Simulation summary

triclinic La3Au8Al3 (No. 2), neutral vacant Al site (VAl) (5-fold site), 28-atom cell by HISS → average DOS within approximately ±0.4 eV of the Fermi level 0.418 states/eV per atom
Zr3Zn3N (Fd-3m) by WC → average DOS within approximately ±0.4 eV of the Fermi level 0.658 states/eV per atom
tetragonal Sr2PdCu3Sn4 (No. 115) by PBEsol → average DOS within approximately ±0.4 eV of the Fermi level 0.437 states/eV per atom
tetragonal ScPd5Te (No. 123), Se replacing Te (SeTe), 1 in 4 by MS-PBEl → average DOS within approximately ±0.4 eV of the Fermi level 0.372 states/eV per atom
Mg4AlSn (P4/mmm), neutral H interstitial, 24-atom cell by optB88-vdW → average DOS within approximately ±0.4 eV of the Fermi level 0.301 states/eV per atom
tetragonal TiCuSn4 (No. 124), Nb replacing Ti (NbTi), 1 in 4 by SOGGA → average DOS within approximately ±0.4 eV of the Fermi level 0.613 states/eV per atom
monoclinic In3AlN3As (No. 6), neutral vacant In site (VIn) (site 3 of 3), 32-atom cell by OFR2 → average DOS within approximately ±0.4 eV of the Fermi level 0.205 states/eV per atom
monoclinic RhIr2Te6 (No. 12), Bi replacing Te (BiTe) (next to 3 Ir), 2.78% Bi by r2SCAN+SOC → average DOS within approximately ±0.4 eV of the Fermi level 0.289 states/eV per atom
tetragonal SrMg4Pd2 (No. 136), neutral Mg on the Pd site (MgPd), 28-atom cell by r²SCAN → average DOS within approximately ±0.4 eV of the Fermi level 0.405 states/eV per atom
triclinic TaMo3Se6Te2 (No. 1), neutral vacant Se site (VSe) (site 5 of 6), 24-atom cell by HSE12s → average DOS within approximately ±0.4 eV of the Fermi level 0.088 states/eV per atom
hexagonal Zr5Al (No. 189) by HSE06 → average DOS within approximately ±0.4 eV of the Fermi level 0.579 states/eV per atom
hexagonal ScAg3Al2 (No. 194), neutral C interstitial (C(i)), 36-atom cell by OFR2 → average DOS within approximately ±0.4 eV of the Fermi level 0.379 states/eV per atom